Computed values

diamond cubic Si (Fd-3m), interstitial H, net spin 0 μB at charge +1 and 1 μB at charge 0 | DFT-HSE06 (remark: one charge is never the lowest (negative U); such barriers missed their lab check, and real ones can be far lower) | Marcus electron-capture barrier, q = +1 0.13 eV
monoclinic HfO2, Hf-site Ru, overall spin moment 2 μB when the defect charge is 0, 1 μB when it is -1 | DFT-r2SCAN (remark: the host also self-traps holes; such barriers missed their lab check, and real ones can be far lower) | Marcus barrier height for hole trapping at the defect with charge -1 0.68 eV